Calculated properties

Q: What does HSE give for an oxygen–oxygen defect pair (O(N)–O(i)) in beta-trisilicon tetranitride (global-minimum configuration found for each charge state) (remark: not checked against measurements)?
A: The lowest principal value of the elastic dipole (positive if it expands the crystal) (charge -1, Fermi level at the valence band top) is -3.2 eV, the middle principal value of the elastic dipole (positive if it expands the crystal) (charge -1, Fermi level at the valence band top) is -0.3 eV and the highest principal value of the elastic dipole (positive if it expands the crystal) (charge -1, Fermi level at the valence band top) is 12.5 eV.